Calculated properties

Crystal; Symmetry; System; Theory; Remark; Result
Sb2Se2Te; R-3m; Nb dopant on a Sb site, on 1 of 14 sublattice sites; r2SCAN+rVV10; -; "total magnetization of the cell 2 μ_B; largest atomic spin magnetic moment 1.232 μ_B"
NbPd2Al; P4/mmm; -; r2SCAN; -; "lattice parameter a 2.877 Å; cell length c 7.294 Å"
Ti3VTe8; R-3m; neutral N interstitial, 24-atom cell; r2SCAN+D3(BJ); -; "DOS within ~0.4 eV of EF 0.429 states/eV per atom; electron spin polarization in an energy window around EF 30.17 %; total magnetization of the cell 2.558 μ_B; largest atomic spin magnetic moment 1.800 μ_B"
Mg3AgIn12; P4/mmm; neutral Mg vacancy (site 1 of 2), 32-atom cell, from the pure elements; PET-OMat-S (machine-learned potential); -; defect formation energy 0.45 eV
Fe4Pt5(110) slab; I4/mmm; slab thickness = 11.4 Å; r2SCAN; -; magnetic moment per atom 1.70 μB per atom
V5W2Cr(100) slab; I4/mmm; slab thickness = 4.2 Å; HISS; doubtful: it includes the strain energy of another functional's geometry; surface energy γ 3.30 J/m²
SnCdHg2S4; I-4; -; PBEsol; -; E_form -0.29 eV per atom
GdCo2Si2; I4/mmm; neutral Co monovacancy, 40-atom cell, μi = μi(pure element); PBEsol; -; defect formation energy 1.99 eV